Calculated properties

Calculations on the reaction H2* → 2 H* on Ru(0001) precovered with 2.9 tmm per nm² (1.02 nm² cell, tmm: trimethylenemethane) with r2SCAN+rVV10//rev-vdW-DF2 (remark: the same calculation in rev-vdW-DF2 missed its lab check on clean surfaces' barriers; an adsorbed state may be short-lived) yield an intrinsic activation energy of the surface step, from the adsorbed reactant of 0.03 eV. Calculations on the reaction CH3O* → CH3* + O* on Mo(321) with optB88-vdW//rev-vdW-DF2 (remark: the same calculation in rev-vdW-DF2 missed its lab check) yield an intrinsic activation energy of the surface step, from the adsorbed reactant of 1.31 eV. Calculations on the elementary step CH3C(CH3)OH* + * → CH3C(CH2)OH* + H* on Rh(111) with rev-vdW-DF2 (remark: this method missed its lab check) yield an intrinsic activation energy of the surface step, from the adsorbed reactant of 0.52 eV. Calculations on SiBr2I* dissociation to SiBrI* + Br* over the hexagonal MoSi2(10-11) surface with Si termination with optB88-vdW//rev-vdW-DF2 (remark: the same calculation in rev-vdW-DF2 missed its lab check; the surface itself rearranges) yield an intrinsic activation energy of the surface step, from the adsorbed reactant of 0.30 eV.